formula & space group & case & functional & remark & formation enthalpy [eV per atom] & measured \\
\hline
Sr3MgZr4O12 & P-42m & - & r2SCAN & - & -3.48 & - \\
MnCo5Tl6 & Cmmm & - & PET-OMat-S (machine-learned potential) & - & 0.59 & - \\
Hf2FeCo & P4/mmm & - & PBEsol & - & -0.39 & - \\
CoGaO3 & P63/mmc & - & PBEsol & - & -1.39 & - \\
Na2PdSe2 & Cmc21 & - & PET-OMat-S (machine-learned potential) & - & -0.82 & - \\
Hf3Pd2Pb3 & P-62m & - & TM & doubtful: it includes the strain energy of another functional's geometry & -0.28 & - \\
Fe2Ni9Si & P4/mmm & - & mBEEF & doubtful: it includes the strain energy of another functional's geometry & -0.24 & - \\
CaPbMo2O8 & I-4 & - & PBEsol & - & -2.25 & - \\
U2CoPtGe & Pmc21 & - & r2SCAN & doubtful: it includes the strain energy of another functional's geometry & -0.40 & - \\
HgZnSe2 & Cm & Cm order with 54% unlike pairs & PBEsol & - & -0.41 & - \\
Rh4IrPtAl6 & P4/mmm & - & LDA & doubtful: it includes the strain energy of another functional's geometry & -1.06 & - \\
MgAu2SnSe4 & I-4 & - & r2SCAN+SOC & - & -0.42 & - \\
LaCuO3 & Pm-3m & - & PBEsol & - & -2.11 & - \\
Nb8Rh & I4/mmm & - & PBEsol & - & -0.15 & - \\
LuYO4 & Cm & - & HSE06 & doubtful: it includes the strain energy of another functional's geometry & -3.11 & - \\
Co3Si & Cmcm & - & SOGGA11 & - & -0.26 & - \\
Sr3Mg2Ag2Sb4 & P-3m1 & - & PET-MAD-S 1.6 (machine-learned potential) & - & -0.91 & - \\
BaPtIrSi2 & I-4m2 & - & RPA@r2SCAN & - & -0.74 & - \\
ordered Ba2.5Sr0.5LaSn4 & I4/mmm & - & HSE06 & - & -0.66 & - \\
γ-Cu3Sn & Fm-3m & - & PBEsol & - & 0.04 & Cu3Sn (ε): formation enthalpy -0.0777 eV/atom \\
ordered Ba0.5Sr0.5O2 & C2/m & - & PBEsol+D3(BJ) & - & -2.03 & - \\
MgVO3 & Cmcm & - & HSE06 & - & -2.83 & - \\
ordered Sr0.5Ca0.5La2O4 & Amm2 & - & PBEsol & - & -3.24 & - \\
Ba4Zn6TlCdSn8 & I-42m & - & PBEsol & - & -0.43 & - \\